Computed values

transition-state theory on ωB97M-V//r2SCAN+rVV10 with a CCSD(T) cluster correction run on β-Si3N4(0001) surface with 6.0 NH2/nm² and 6.0 NH/nm², reaction N-Si(SiCl3)Cl2* + N2H4 → N-Si(SiCl3)Cl(NHNH2)* + HCl (co-reactant's ligand exchange; following N-H* + Si2Cl6 → N-Si(SiCl3)Cl2* + HCl; the grafted Si is bonded to one NH of the surface; SiCl3 = trichlorosilyl), lateral cell area of 1.50 nm² (remark: r2SCAN+rVV10 missed its lab check on barriers; a higher saddle may lie on the way; the products lie above the transition state) finished: log10 of the rate constant of crossing the barrier in s⁻¹ (from the adsorbed state, 300 °C) = 6.9, log10 of the rate constant of crossing the barrier in s⁻¹ (from the adsorbed state, 400 °C) = 8.0
transition-state theory on rev-vdW-DF2//r2SCAN+rVV10 run on a-SiO2 surface, OH coverage 4.1 nm⁻², reaction O-H* + O-SiH2Me* → (O)2SiHMe* + H2 (later ligand exchange; following O-H* + SiH3Me → O-SiH2Me* + H2; the grafted Si is bonded to one O of the surface), lateral cell area of 1.45 nm² (remark: r2SCAN+rVV10 missed its lab check on barriers; one patch of a glass that a learned potential made) finished: log10 of the rate constant of crossing the barrier in s⁻¹ (100 °C) = -3.6, log10 of the rate constant of crossing the barrier in s⁻¹ (200 °C) = -0.3, log10 of the rate constant of crossing the barrier in s⁻¹ (300 °C) = 1.7, log10 of the rate constant of crossing the barrier in s⁻¹ (400 °C) = 3.2
transition-state theory on HSE06-D3(BJ)//r2SCAN+rVV10 run on Si(001)-(2×1) with no spectator adsorbates around the reaction site, reaction Ge2H5* → GeH2* + GeH3* (decomposition of an adsorbed fragment; the group's GeH3 moves to a surface Si atom that is bonded to its site, and its Ge atom bonds to a surface Si atom that is bonded to its site) at neighbouring atoms of two dimers in one row (Si-Ge2H5 and Si-H), lateral cell area of 2.36 nm² (remark: r2SCAN+rVV10 missed its lab check on barriers; a state with two lone dangling bonds may have a lower, spin-polarized form; other bonds change too; the reference surface relaxed to a lower form) finished: log10 of the rate constant of crossing the barrier in s⁻¹ (400 °C) = 7.5, log10 of the rate constant of crossing the barrier in s⁻¹ (600 °C) = 8.8, log10 of the rate constant of crossing the barrier in s⁻¹ (800 °C) = 9.6, log10 of the rate constant of crossing the barrier in s⁻¹ (1000 °C) = 10.1
transition-state theory on rev-vdW-DF2//r2SCAN+rVV10 run on Ge(001)-(2×1) with no spectator adsorbates around the reaction site, reaction SH* → S* + H* (decomposition of an adsorbed fragment; the group's H moves to a surface Ge atom that is two bonds from its site, and its S atom bonds to a surface Ge atom that is bonded to its site) at the two atoms of one dimer (Ge-SH and Ge-H), lateral cell area of 2.56 nm² (remark: r2SCAN+rVV10 missed its lab check on barriers; may be too high, as neighbouring dimers tilt alike at a saddle; this method's largest rise lies between other states) finished: log10 of the rate constant of crossing the barrier in s⁻¹ (300 °C) = 3.0, log10 of the rate constant of crossing the barrier in s⁻¹ (400 °C) = 4.4, log10 of the rate constant of crossing the barrier in s⁻¹ (500 °C) = 5.4